First-principles data

Calculations on Ir_Zr in monoclinic ZrO2 (charge -2, spin 1/2, about C1 symmetry, nucleus: Zr with 7 O at 2.05 to 2.34 Å, 3.63 Å from the atom with the most spin) with r2SCAN on HSE06 geometries (remark: hardly checked against measurements for such a metal; this charge is never the stable one; the isotropic part is numerically unsure by about 3 MHz; the isotropic part lacks core polarization; in a test radical the isotropic part was over 25% off the all-electron value) yield an isotropic ⁹¹Zr hyperfine coupling a of -10.7 MHz.
Calculations on the La_Hf–La_Zr pair in hafnium zirconium oxide (HfZrO4) [Pc] (polar orthorhombic phase, Hf and Zr in alternate (001) planes, charge -1, spin 1/2, about C1 symmetry, nucleus: Zr with 7 O at 2.03 to 2.26 Å, 2.26 Å from the atom with the most spin) with r2SCAN on HSE06 geometries (remark: this charge is never the stable one; the defect's images may have set the spin's place; the isotropic part is numerically unsure by about 3 MHz; the isotropic part lacks core polarization; in a test radical the isotropic part was over 25% off the all-electron value) yield an isotropic ⁹¹Zr hyperfine coupling a of 4.15 MHz.